| Crystal | Symmetry | System | observed | Method | Remark | Result |
|---|---|---|---|---|---|---|
| In11Au11Hg2Se24 | #3 | - | - | HSEsol | - | ΔH_f -0.41 eV atom⁻¹ |
| Al5Mn8MgS | #139 | - | - | r2SCAN | - | ΔH_f -0.30 eV atom⁻¹ |
| Ga2Hf3B4 | #187 | - | - | r2SCAN | - | bulk modulus B_0 166 GPa |
| CuH2S2O8(0 1 1) slab | #14 | - | - | r2SCAN+U+rVV10 | - | surface energy 0.20 J m⁻² |
| MoBiCaNaO6 | #33 | - | - | r2SCAN | - | self-trapping energy of the electron polaron 1.04 eV; self-trapped electron level depth 2.21 eV; electron self-trapping energy at a metal or metalloid site 1.04 eV |
| Ac2SbAs | R-3m | (10-14) surface | - | r2SCAN+rVV10 | - | surface energy 0.67 J m⁻² |
| Pd8AgCs15I16Cl32(1 0 -1) slab | #8 | - | - | r2SCAN | - | surface energy 0.11 J m⁻² |
| RhMg2LiF8(1 1 2) slab | #113 | - | - | r2SCAN | may be polar | surface energy 0.92 J m⁻² |
| AuCs2 | #194 | - | - | r2SCAN+rVV10 | - | interlayer sliding barrier 0.20 meV Å⁻²; sliding barrier ΔE_slide (larger value if there are two inequivalent gaps) 0.20 meV Å⁻² |
| Ti15Zn17N32(1 -1 0) slab | #1 | - | - | r2SCAN | - | surface energy 1.53 J m⁻² |
| CaSnSe2 | P4/mmm | (110) surface | - | r2SCAN+rVV10 | - | surface energy 0.46 J m⁻² |
| Ni5SbTe2 | #139 | - | - | r2SCAN+rVV10 | - | ΔH_f -0.18 eV atom⁻¹ |
| Be2MgSeS2 | #44 | - | - | HSE06 | - | calculated lowest direct bandgap 3.09 eV |
| Ag3TaPo4 | #215 | - | - | r2SCAN+rVV10 | - | average volume per atom 33.6 A^3/atom |
| Co3FeMn4(1 0 1) slab | #71 | - | - | r2SCAN | - | surface energy 2.32 J m⁻² |
| InN | F-43m | - | band gap = 0.61 eV (zincblende, direct), density = 6.97 g/cm³ (cubic, X-ray) | HSE06 | - | calculated lowest direct bandgap 0.50 eV; density 6.91 g/cm^3 |
| Ta | #62 | - | Ta (bcc, Im-3m): shear modulus = 69.2 GPa (polycrystal, 298 K), Young's modulus = 185.7 GPa (polycrystal, 298 K) | r2SCAN | - | shear modulus 54 GPa; Young's modulus E 148 GPa |
| CeLiRbO3 | #63 | - | - | HSE06 | - | calculated lowest direct bandgap 4.27 eV; bandgap calculated with spin–orbit coupling (SOC) 4.08 eV |
| Ta2Ti7O7N2 | #38 | - | - | r2SCAN | - | ΔH_f -2.47 eV atom⁻¹ |
| Ga4Hf2Mg2Sc5B16 | #166 | - | - | PBEsol | - | average surface energy γ_avg of the Wulff particle 1.45 J m⁻²; fractional area of the dominant set of symmetry-equivalent faces on the Wulff polyhedron 63 %; flatness of the equilibrium crystal shape 3.29; elongation of the Wulff shape 1; E_form (5 nm NP) -0.542 eV atom⁻¹ |
| Ag2BaO4 | #88 | - | - | r2SCAN | - | density 6.55 g/cm^3; energy relative to competing phases -90 meV atom⁻¹; cohesive energy 3.81 eV atom⁻¹ |
| LuY12Mg45 | R3m | - | - | r2SCAN | - | ΔH_f -0.06 eV atom⁻¹ |
| hcp Rh | P63/mmc | - | - | r2SCAN | - | total magnetic moment per atom 0.00 μ_B/atom |
| BeZnSe2(1 0 0) slab | #26 | - | - | r2SCAN | - | surface energy 0.38 J m⁻² |